Li₃Co₂(PO₄)(P₂O₇) (P1) (element: Li) was studied in r2SCAN+U, where its mean binding energy of the Li equals 4.80 eV per atom, its mean voltage for removing all the Li equals 4.80 V, its swelling with the Li, against the emptied crystal equals 1.2 %, its energy above rivals with all the Li removed equals 117 meV per atom and its specific energy as a cathode for Li equals 947 Wh/kg.
Within r2SCAN+U, LiMn₂O₂(PO₄) (P1̄) (element: Li) is found to have a mean binding energy of the Li of 4.18 eV per atom, a mean voltage for removing all the Li of 4.18 V, a swelling with the Li, against the emptied crystal of 7.2 %, an energy above rivals with all the Li removed of 92 meV per atom and a mean voltage of taking out all its Li of 4.18 V.
Within r2SCAN, Li₂Ni₃F₁₂ (Cmm2) (element: Li) is found to have a mean binding energy of the Li of 7.08 eV per atom, a mean voltage for removing all the Li of 7.08 V, a swelling with the Li, against the emptied crystal of 6.3 %, an energy above rivals with all the Li removed of 56 meV per atom and a mean voltage of taking out all its Li of 7.08 V.
Within r2SCAN, LiCr(CO₃)₂ (R3̄) (element: Li) is found to have a mean binding energy of the Li of 5.12 eV per atom, a mean voltage for removing all the Li of 5.12 V, a swelling with the Li, against the emptied crystal of -4.9 %, an energy above rivals with all the Li removed of 120 meV per atom and a mean voltage of taking out all its Li of 5.12 V.